{"formula": "NbCr3C2N2", "sg": "C2/m", "xc": "HSE06 hybrid DFT", "calculated band gap [eV]": 0.0}
{"formula": "AgIn4", "sg": "I41/a", "xc": "PET-OMat-S (machine-learned potential)", "remark": "without LO-TO splitting", "highest Γ-point phonon frequency [1/cm]": 121}